Computed values

Ca₂Ge [I4/mmm], La at the Ca position, doped at 1 in 16, biaxially strained by +1.5% in the (001) plane; PBE; substitutional energy: 0.20 eV
ordered InP₀.₅Sb₀.₅ [P3m1], Si at the Sb position, doped at 1 in 9, biaxially strained by +0.5% in the (0001) plane; PET-OMat-S (machine-learned potential); substitutional energy: 0.66 eV
CdHg₃Se₂Te₂ [Cmm2], Sb at the Te position, 1 of 8 replaced; r²SCAN (remark: doubtful: it includes the strain energy of another functional's geometry); substitutional energy: 1.13 eV
Na₂HCl [R3̄m], Se at the Cl position, -0.8% biaxial strain in the (0001) plane (cubic {111}), 1 in 7 substituted; PET-OMat-S+D3(BJ) (machine-learned potential); substitutional energy: 3.22 eV
SnGe7 [R3m], Sb substituting for Ge (site 6 of 7), 1 in 28; r²SCAN; substitutional energy: 0.74 eV
SrCd₂As₂ [P3̄m1], Sc at the Sr position, 1 in every 6, with +1.2% equibiaxial strain parallel to (0001) in the ordered crystal's frame; PBEsol (remark: doubtful); substitutional energy: 1.41 eV
TaMoSe4 [P-6m2], W substituting for Mo, under -0.75% of biaxial strain in the (0001) plane, 1 in 4; rev-vdW-DF2 (remark: doubtful: it includes the strain energy of another functional's geometry); substitutional energy: 0.36 eV
PbTiO₃ [P1̄], Sb at the Pb position, 1 of 8 replaced; PBE (remark: doubtful); substitutional energy: 0.97 eV
Ge3Si3N8 [R3], Al substituting for Ge, 1 in 6; LDA (remark: doubtful: it includes the strain energy of another functional's geometry); substitutional energy: -1.61 eV
Mo2SSe3 [P3m1], N substituting for S, 1 in 4; PET-OMAD-S (machine-learned potential) (remark: doubtful: it includes the strain energy of another functional's geometry); substitutional energy: 1.61 eV
tetragonal Nb₄N₃, S at the N position (site 1 of 2), 1 of 15 replaced; PBE; substitutional energy: 2.59 eV
In₅AlAs₆ [P1], P at the As position (site 4 of 6), 1 of 12 replaced; PBE; substitutional energy: -0.01 eV
In2Ga2SSe3 [P3m1], Ge substituting for Ga (next to 1 In and 3 Se), under +1% of biaxial strain in the (0001) plane (on the ordered crystal's own axes), 1 in 8; LDA (remark: doubtful: it includes the strain energy of another functional's geometry); substitutional energy: 1.33 eV
WMoS₂Se₂ [P3m1], As at the S position (next to 3 W), 1 of 8 replaced; PET-MAD-S 1.6+D3(BJ) (machine-learned potential); substitutional energy: 1.68 eV
AgGaTe2 [I-42d], Pb substituting for Ag, 1 in 8; MACE-MPA-0+D3(BJ) (machine-learned potential); substitutional energy: 0.70 eV
InGaAsBi [R3m], Pb at the In position, 1 of 7 replaced; r2SCAN+rVV10; substitutional energy: 1.11 eV
WGeSi [I4mm], Ti at the W position, 1 of 9 replaced; PBE; substitutional energy: -0.96 eV
Re₄As₆S₃ [R3m], Nb at the Re position (next to 3 As, 3 Re and 3 S), 1 of 8 replaced; MACE-MPA-0 (machine-learned potential); substitutional energy: -0.51 eV
HgCd₂STe₂ [P3m1], Bi at the Te position (next to 1 Cd and 3 Hg), 1 of 8 replaced; r²SCAN; substitutional energy: 1.29 eV
TaWMo [I4mm], Nb substituting for Ta, 1 in 9; PBEsol; substitutional energy: 0.19 eV
ordered AlSe₀.₅S₀.₅ [P6̄m2], Fe at the Al position (next to 1 Al and 3 S), 1 of 16 replaced; PET-OMat-S+D3(BJ) (machine-learned potential); substitutional energy: 1.98 eV
D022 ZrAl3 [I4/mmm], Hg substituting for Al (site 2 of 2), 1 in 27; WC (remark: doubtful: it includes the strain energy of another functional's geometry); substitutional energy: 0.75 eV
LiBGeO₄ [I4̄], Hg at the Li position, doped at 1 in 8, biaxially strained by -1.2% in the (001) plane; PBEsol; substitutional energy: 6.34 eV
AgCuGa₂Se₄ [I4̄], Cd at the Ag position, 1 of 4 replaced; PBE; substitutional energy: 0.09 eV
MgY₂C₂ [P6̄m2], In at the Mg position, 1 of 7 replaced; PBEsol; substitutional energy: -0.15 eV
ordered Mo₀.₅W₀.₅S₂ [P6̄m2], As at the S position (next to 3 W), 1 of 16 replaced; LDA (remark: doubtful: it includes the strain energy of another functional's geometry); substitutional energy: 2.22 eV
delta-MoN [P6₃mc], In at the Mo position (site 1 of 2), 1 of 16 replaced; PET-OMat-S (machine-learned potential); substitutional energy: 3.82 eV
WAl4 [P1], Si substituting for Al (site 7 of 7), 1 in 24; vdW-DF-cx (remark: doubtful: it includes the strain energy of another functional's geometry); substitutional energy: -0.13 eV
InAlO₃ [R3c], Zn at the Al position, 1 of 8 replaced; PBEsol; substitutional energy: 6.03 eV
4H-SiC [P6₃mc], P at the Si position (site 2 of 2), doped at 1 in 16, biaxially strained by +1.2% in the (0001) plane; MACE-MPA-0 (machine-learned potential); substitutional energy: 1.29 eV
Ga3Al3P2As4 [P3m1], In substituting for Ga (site 1 of 3), 1 in 9; PBE (remark: doubtful: it includes the strain energy of another functional's geometry); substitutional energy: 0.51 eV
Ga3Al2As5 [Cm], Si substituting for Ga (site 1 of 3), 1 in 9; WC (remark: doubtful: it includes the strain energy of another functional's geometry); substitutional energy: 1.23 eV